When n-type carriers in monoclinic LiCa2SiN3 [P21/c] is calculated with r2SCAN + SOC, the absolute Seebeck coefficient S(T = 600 K) at doping level N = 1e+18 cm⁻³ is -703 uV/K, the absolute Seebeck coefficient S(T = 600 K) at doping level N = 1e+19 cm⁻³ is -504 uV/K, the absolute Seebeck coefficient S(T = 600 K) at doping level N = 1e+20 cm⁻³ is -307 uV/K and the absolute Seebeck coefficient S(T = 600 K) at doping level N = 1e+21 cm⁻³ is -118 uV/K.